Calculations on Mn2GeSe4 in I-42m with DFT-HSE06 yield a calculated VBM–CBM gap of 2.41 eV.
Calculations on Cu1 F6 In1 Rb1 in Imma, No. 74 with DFT-HSE06 yield a calculated VBM–CBM gap of 4.47 eV.
Calculations on Ag1 Br8 Tl2 U1 in P2/m, No. 10 with DFT-HSE06 yield a calculated VBM–CBM gap of 1.72 eV.
Calculations on C20H14Te2 in C2/c with DFT-HSE06 yield a calculated VBM–CBM gap of 3.27 eV.